First-principles data

1. TaIrZnO₆ (P4₂nm, tetragonal): r²SCAN Zn 3d orbital occupancy per atom 9.9, centroid of the occupied Zn 3d PDOS (E_VBM = 0) -5.06 eV, Ir 5d orbital occupancy per atom 6.3, centroid of the occupied Ir 5d PDOS (E_VBM = 0) -4.25 eV, Ta 5d orbital occupancy per atom 2.3, centroid of the occupied Ta 5d PDOS (E_VBM = 0) -4.96 eV
2. IrCo₃ (P6₃/mmc, hexagonal): r²SCAN real part ε1 of the complex permittivity for 633 nm light -3.6, ε2 at 633 nm 38
3. Pt₃NiCr (Cmcm, orthorhombic): r²SCAN magnitude of the Ni quadrupole coupling constant 13.4 MHz, highest ν_NQR(Ni) 7.65 MHz
4. LaFe2Al9 (I41/amd): r²SCAN bulk modulus B0 87 GPa
5. Ag₄LaCaSi₄ (P4/mmm, tetragonal): r²SCAN absorption cross section per unit volume of a small sphere in water from 400 to 700 nm 16 μm²/μm³, absorption cross section per unit volume of a small sphere in water from 700 to 1350 nm 8.7 μm²/μm³
6. Y2Cu3AuGa4 (P-4m2): r²SCAN electronic density of states N(EF) with SO coupling 0.42 per eV per atom
7. Cs₂As₃ (Fmmm, orthorhombic): GW (G₀W₀@r²SCAN) computed band gap 1.55 eV
8. InBiTe (Pnma, orthorhombic): r²SCAN+rVV10 conduction-band effective mass along a 0.13 m₀, electron effective mass along the b axis 0.53 m₀, electron m* (∥ c) 0.69 m₀
9. CsSb (P2₁2₁2₁, orthorhombic): HSE06 computed smallest valence-to-conduction band separation at the same k-point 1.12 eV, computed energy gap including spin-orbit interaction 1.07 eV, computed min. direct gap (incl. SOC) 1.07 eV; vs expt.: band gap = 0.8 eV
10. AuRh₅Sc₆ (Cmmm, orthorhombic): r²SCAN Sc 3d partial density of states at the Fermi level per eV per Sc atom 0.38, Rh 4d partial density of states at the Fermi level per eV per Rh atom 0.43, Au 5d partial density of states at the Fermi level per eV per Au atom 0.13
11. Pd4SnSi (Pnma): r²SCAN Pd 4d partial density of states at the Fermi level per eV per Pd atom 0.11, Sn 5s partial density of states at the Fermi level per eV per Sn atom 0.061, Sn 5p partial density of states at the Fermi level per eV per Sn atom 0.26, Si 3p partial density of states at the Fermi level per eV per Si atom 0.24
12. GaAgO₂ (Pna2₁, orthorhombic): r²SCAN O 2p orbital occupancy per atom 5.0, centroid of the occupied O 2p PDOS (E_VBM = 0) -3.06 eV